Q: What does GGA-PBEsol give for the band of the O-H stretch of hydrogen-bonded OH bonded to Si (one mode per cell) at the reacting site before the step Y-O-H* + HfCl4 → Y-O-HfCl3* + HCl (earlier: YCp3 binds at O-H and loses Cp as CpH, then H2O replaces the grafted group's Cp with OH, releasing CpH (twice)) on low-cristobalite SiO2(101) (single-silanol coverage: 4.9 nm⁻²) (1.6 nm² cell) (remark: not checked against measurements; one OH had gained or lost an atom beforehand, which the equation doesn't show; rough, from few k-points)?
A: The in-plane IR intensity per cell (x + y) is 830 km/mol.